Q: What does DFT (r2SCAN) give for the (10-14) surface of Zr2CO (space group R-3m) (ending in Zr2CO over Zr2CO)?
A: The Δz of surface O (positive away from the slab center) is 0.00 angstrom and the Δz of surface C (positive away from the slab center) is 0.08 angstrom.

Q: What does r2SCAN with HSE06 band edges give for Li_Ca in calcium zirconium oxide (Ca2ZrO4) (space group Pbam, No. 55) (remark: further charges may be stable)?
A: The number of unpaired electrons in the 0 charge state is 1 and the number of unpaired electrons in the -1 charge state is 0.00.

Task: estimate the DFT (r2SCAN) result for the (10-11) surface of cobalt germanide (Co7Ge4) (space group P-6m2, No. 187) (half a layer of Ge termination above Co, Ge and 2 Co and, on the other side, half a layer of Ge termination above Co).
Answer: mean E_surf 1.62 J/m2 and isotropic part of the mean tensile surface stress 0.9 N/m

Q: What does DFT (r2SCAN) give for the (210) surface of HfTi3C4 (space group Pm-3m) (ending in Ti2C2 over HfTiC2 and, on the other side, ending in HfTiC2 over Ti2C2)?
A: The mean E_surf is 2.71 J/m2 and the isotropic part of the mean tensile surface stress is 0.9 N/m.

Task: estimate the DFT (r2SCAN) result for neutral V_Ca in calcium lanthanum copper oxide (CaLa2Cu2O6) (space group I4/mmm, No. 139) (Ca-rich conditions).
Answer: E_form 6.72 eV

Task: estimate the r2SCAN+rVV10 result for the (100) surface of BaSrSnSe4 (space group Ama2) (ending in half a plane of Ba over Se).
Answer: Δz of surface Ba (positive away from the slab center) -0.32 angstrom

Q: What does r2SCAN+rVV10 give for the (101) surface of In4Sb3Se (space group I-42m, No. 121) (Se termination above In)?
A: The electron work function is 4.56 eV.

Task: estimate the DFT (r2SCAN) result for the (01-12) surface of 1:2 ordered perovskite barium calcium niobate (half a layer of O termination above BaNb).
Answer: surface energy γ 0.84 J/m2

Q: What does DFT (r2SCAN) give for the (01-12) surface of Bi6O8S (space group R-3, No. 148) (BiO termination above O, from the bulk band edges)?
A: The IP is 4.82 eV.

Q: What does hybrid DFT (HSE06) give for Mn_i migration in ZnTe (zinc telluride) (+1 charge state, unpaired electrons: 4)?
A: The E_mig for 3D diffusion is 0.48 eV.

Q: What does r2SCAN with HSE06 band edges give for Al_Zn in ordered Cd0.25Zn0.75S (space group P-43m, No. 215)?
A: The donor level (0/+) above E_v is 2.90 eV and the donor level (0/+) below E_c is 0.03 eV.

Task: estimate the r2SCAN+rVV10 result for a randomly mixed alloy of BiSb3GeTe7 (space group P-3m1, No. 164).
Answer: cell volume per atom 32.2 Å3/atom